Calculated properties

LDA gives HfTa2NbC4 (11-20) [R3m, No. 160] (7.9 Å film) (remark: doubtful: it includes the strain energy of another functional's geometry) a γ_surf of 3.88 J m-2. SevenNet-0 (machine-learned potential) gives TaCo2In (110) [Fm-3m, No. 225] (6.4 Å film) a γ_surf of 1.48 J m-2. r²SCAN predicts that NbFeGe (100) [Pnma, No. 62] (12.5 Å film) has a γ_surf of 2.65 J m-2. PBEsol gives AuSb (110) [Fm-3m, No. 225] (6.0 Å film) a γ_surf of 0.68 J m-2. rev-vdW-DF2 predicts that NbPtGe (010) [Pnma, No. 62] (9.8 Å film) (remark: doubtful: it includes the strain energy of another functional's geometry) has a γ_surf of 2.14 J m-2. PBEsol gives LaZnAl (100) [C2/m, No. 12] (7.6 Å film) a γ_surf of 1.32 J m-2. BLYP predicts that WMoC (100) [Pca21, No. 29] (12.1 Å film) (remark: doubtful: it includes the strain energy of another functional's geometry) has a γ_surf of 2.36 J m-2. rev-vdW-DF2 gives Sr2PtIn6 (10-10) [P-3m1, No. 164] (11.2 Å film) (remark: doubtful: it includes the strain energy of another functional's geometry) a γ_surf of 0.59 J m-2. HSEsol predicts that Ti2In3 (110) [P4/m, No. 83] (9.5 Å film) (remark: doubtful: it includes the strain energy of another functional's geometry) has a γ_surf of 1.53 J m-2. PET-OMat-S (machine-learned potential) gives the (110) surface of Hf3Cu [P4/mmm] (11.0 Å film) a γ_surf of 1.65 J m-2. r²SCAN predicts that the (100) surface of PdAu3In2 [C2/m] (11.9 Å film) (remark: doubtful: it includes the strain energy of another functional's geometry) has a γ_surf of 0.93 J m-2. LDA gives the (100) surface of CsAg3Se2 [C2/m] (22.8 Å film) (remark: doubtful: it includes the strain energy of another functional's geometry) a γ_surf of 0.53 J m-2.